Simulation summary

crystal; space group; system; theory; remark; result
In(NO3)3 (indium nitrate); R-3c; -; HSE06; -; calculated VBM–CBM gap 5.30 eV
CrCaO2; P4/mmm; -; the RPA on the spins' coupling (on r²SCAN+U's orbitals); -; RPA ferromagnetic stabilization energy -359 meV per magnetic atom
Ni2MnY2Si5; Ibam; -; r2SCAN; -; "mass density 5.42 g/cm³; ΔE vs. competing phases 27 meV per atom; energy of cohesion 5.15 eV per atom; electronic density of states at the Fermi level N(E_F) 0.33 per eV per atom"
NaOH (sodium hydroxide); Pbcm; (100) surface plane; r2SCAN; -; E_surf 0.20 J/m^2
Al2CdGeAs4; I-4; -; r²SCAN+rVV10; -; average volume per atom 23.8 A^3/atom
AlCuMn2; Fm-3m; (331) surface plane; r2SCAN; -; work function Φ 4.30 eV
Ca5Al6O14 (pentacalcium trialuminate); Cmc2_1; -; r2SCAN; -; "rigidity modulus 50 GPa; E-modulus 130 GPa"
CrTc2O2F7; C2/c; (203) surface; r²SCAN+U; may be polar; E_surf 1.04 J/m^2